DFT results

Co₄As₃PS₄ in Cm by r2SCAN → average distance from P to its 4 nearest neighbors 2.243 Å, average distance from As to its 4 nearest neighbors 2.310 Å
HfSi₂, (0001) film, ~11 Å thick, outermost Hf replaced by Zr by PBEsol → calculated bandgap energy 0.00 eV